DFT results

Compound & Case & Theory & Remark & Base-10 logarithm of the unimolecular rate constant from the adsorbed state in s⁻¹ at 250 °C \\
\hline
a-HfO₂ (6.7 OH/nm²) & reaction O-H* + Hf(MeCp)2Me(OMe) → O-Hf(MeCp)2(OMe)* + CH4 (Hf(MeCp)2Me(OMe) = methoxo(methyl)bis(methylcyclopentadienyl)hafnium) at a full inhibitor layer of ethanol (bound by EtOH + OH* → C2H5O* + H2O; 5.9 per nm²), cell footprint 1.19 nm², gas pressure set to 10 Pa & transition-state theory on rev-vdW-DF2//r2SCAN+rVV10 & not checked against measurements; a higher saddle may lie on the way; a surface atom is drawn up, over an unknown barrier; an unconfirmed saddle; one patch of a glass that a learned potential made; with estimated vibrations & -20.5 \\